First-principles data

- Ba2TlTaO6 (Fm-3m, No. 225): DFT-r2SCAN lowest zone-centre optic mode frequency (negative when imaginary) -86.16 cm-1
- Ag2PS4 (I-42m, No. 121): DFT-PBEsol lowest zone-centre optic mode frequency (negative when imaginary) 32.38 cm-1
- Zr3InB4 (Pmmm, No. 47): MACE-MPA-0 (machine-learned potential) lowest zone-centre optic mode frequency (negative when imaginary) 84.88 cm-1
- scheelite-type BaMoO4 (I41/a), +0.75% biaxial strain in the (001) plane: DFT-PBEsol lowest zone-centre optic mode frequency (negative when imaginary) 76.36 cm-1, ⟨ε_∞⟩ 3.653, direction-averaged n(0) 1.911, linear birefringence (e-ray index minus o-ray index) -0.005
- CrAlS3 (Cmc2_1, No. 36), on the lattice of CrAlSe3: r2SCAN+rVV10 lowest zone-centre optic mode frequency (negative when imaginary) 72.86 cm-1
- TaWSe3Te (P3m1, No. 156), +3% shear strain between [0001] and [1-100]: r2SCAN+D3(BJ) lowest zone-centre optic mode frequency (negative when imaginary) 17.92 cm-1
- Ti2SiN (R-3m, No. 166): DFT-HSE06 lowest zone-centre optic mode frequency (negative when imaginary) 173.3 cm-1
- germanium monoxide (GeO) (P6_3mc, No. 186): vdW-DF2 lowest zone-centre optic mode frequency (negative when imaginary) 31.37 cm-1
- CrB-type niobium monoboride (Cmcm, No. 63), +1.6% biaxial strain in the (001) plane: SevenNet-0 (machine-learned potential) lowest zone-centre optic mode frequency (negative when imaginary) 113.1 cm-1
- lithium sodium sulfate (NaLiSO4) (I-4, No. 82): MACE-MPA-0 (machine-learned potential) lowest zone-centre optic mode frequency (negative when imaginary) 106.7 cm-1
- Al3Ga2PAs4 (Imm2): GFN1-xTB (tight binding) lowest zone-centre optic mode frequency (negative when imaginary) 54.58 cm-1
- Pd9Al2Cd (P-3m1, No. 164): DFT-HSE06 lowest zone-centre optic mode frequency (negative when imaginary) -38.19 cm-1
- VMo (Imma, No. 74), on the lattice of NbMo: DFT-PBEsol lowest zone-centre optic mode frequency (negative when imaginary) 163.1 cm-1, λ_e-ph 0.392, mean free path l_e of conduction electrons at 300 K 6.439 nm
- Ca2CoO3 (Immm, No. 71): DFT-HSE06 lowest zone-centre optic mode frequency (negative when imaginary) 160.4 cm-1
- BaLaCuSe3 (Cmcm, No. 63), on the lattice of BaYCuSe3: DFT-HSE06 lowest zone-centre optic mode frequency (negative when imaginary) 43.02 cm-1
- V2Mn3Al (Cmmm), -0.8% uniaxial strain along [100]: DFT-r2SCAN (remark: doubtful) lowest zone-centre optic mode frequency (negative when imaginary) 138.7 cm-1
- ordered Hf0.5Zr0.5Al (Amm2, No. 38): PET-OMAD-S (machine-learned potential) lowest zone-centre optic mode frequency (negative when imaginary) 114.7 cm-1
- Ba3Sn2O7 (Cmmm): DFT-PBEsol lowest zone-centre optic mode frequency (negative when imaginary) 22.35 cm-1, ⟨ε_∞⟩ 4.560, direction-averaged n(0) 2.135
- ZrFe4Pd (F-43m, No. 216): DFT-r2SCAN lowest zone-centre optic mode frequency (negative when imaginary) 121.3 cm-1
- Pb3Zn2Se2Te3 (R3m), on the lattice of Hg3Zn2Se2Te3: DFT-r2SCAN lowest zone-centre optic mode frequency (negative when imaginary) -46.24 cm-1
- hexagonal zinc sulphide, +4.5% shear strain between [0001] and [11-20]: DFT-PBEsol lowest zone-centre optic mode frequency (negative when imaginary) 69.25 cm-1, κ_l,avg (300 K) 38.30 W/(m K), κ_L perpendicular to c at 300 K 38.03 W/(m K), κ_ph ∥ c at 300 K 38.84 W/(m K), average lattice thermal conductivity of the isotopically pure crystal at 300 K 43.10 W/(m K); vs expt.: unstrained ZnS (F-43m): thermal conductivity 27 W/(m K) (m-ZnS grade); unstrained ZnS (wurtzite, P63mc): thermal conductivity 27 W/(m K) (in the basal plane); unstrained ZnS (zincblende, F-43m): thermal conductivity 0.264 W/(cm K) (273 K)
- Ca4O3S (I-42m), at 12 GPa: DFT-r2SCAN lowest zone-centre optic mode frequency (negative when imaginary) 171.0 cm-1, ⟨ε_∞⟩ 3.854, direction-averaged n(0) 1.963, linear birefringence (e-ray index minus o-ray index) -0.064
- ordered Cd0.4Hg0.6Se (R3m, No. 160): MACE-MPA-0 (machine-learned potential) lowest zone-centre optic mode frequency (negative when imaginary) 18.21 cm-1
- Mg2HgGe (Fm-3m, No. 225): DFT-r2SCAN lowest zone-centre optic mode frequency (negative when imaginary) 74.52 cm-1
- LaSc2NO2 (P-3m1, No. 164): DFT-PBEsol lowest zone-centre optic mode frequency (negative when imaginary) 128.0 cm-1, basal-plane resistivity due to electron-phonon scattering at 300 K 10.16 uOhm cm, ρ_c (phonon-limited, 300 K) 17.24 uOhm cm, λ_e-ph 0.205, mean free path l_e of conduction electrons at 300 K 16.88 nm
- Ti4TaCo3 (P4/mmm, No. 123): DFT-PBEsol lowest zone-centre optic mode frequency (negative when imaginary) 68.02 cm-1
- VPt3 (Pm-3m, No. 221), -2% uniaxial strain along [111]: DFT-r2SCAN lowest zone-centre optic mode frequency (negative when imaginary) 112.7 cm-1
- NiSn (P63/mmc), -0.75% uniaxial strain along [0001]: PET-MAD-S 1.6 (machine-learned potential) lowest zone-centre optic mode frequency (negative when imaginary) 135.6 cm-1
- W4PdSi5 (P4/mmm): PET-MAD-S 1.6 (machine-learned potential) lowest zone-centre optic mode frequency (negative when imaginary) 55.98 cm-1
- NbAu2 (I4/mmm, No. 139): DFT-HSE06 lowest zone-centre optic mode frequency (negative when imaginary) 81.90 cm-1
- Ni2Cu2Al (I4/mmm, No. 139), -1% biaxial strain in the (001) plane: EAM (force field) lowest zone-centre optic mode frequency (negative when imaginary) 132.9 cm-1
- Li2TlGaTe4 (I-4): DFT-r2SCAN lowest zone-centre optic mode frequency (negative when imaginary) 41.03 cm-1, ⟨ε_∞⟩ 7.736, direction-averaged n(0) 2.781